* CaWO4 (I41/a): DFT-PBEsol lowest optical phonon at the zone centre (negative if imaginary) 76.67 cm⁻¹
* HfZr2PbO8 (I-42m), at 10 GPa: DFT-PBEsol lowest optical phonon at the zone centre (negative if imaginary) 72.63 cm⁻¹, mean electronic relative permittivity 6.019, long-wavelength refractive index (mean over directions) 2.453, birefringence (extraordinary less ordinary index) -0.139
* Al2NiCo (P4/mmm, #123), keeping the CoNiZn2 lattice: DFT-r2SCAN lowest optical phonon at the zone centre (negative if imaginary) 156.1 cm⁻¹
* PdNi2Tl (P4/mmm): DFT-HSE06 (remark: doubtful) lowest optical phonon at the zone centre (negative if imaginary) 83.75 cm⁻¹
* ZrTa3Cr8 (P-4m2): PET-OMat-S (machine-learned potential) lowest optical phonon at the zone centre (negative if imaginary) 110.2 cm⁻¹
* Zn2Zr3O8 (C2/m): PBE0 lowest optical phonon at the zone centre (negative if imaginary) 81.24 cm⁻¹
* Sn2TiS3Se3 (P3m1, #156), keeping the ZrSn2S3Se3 lattice: r²SCAN+D3(BJ) lowest optical phonon at the zone centre (negative if imaginary) 17.88 cm⁻¹
* SnIn2AgAu2 (P-4m2, #115): PET-OMat-S (machine-learned potential) lowest optical phonon at the zone centre (negative if imaginary) 33.78 cm⁻¹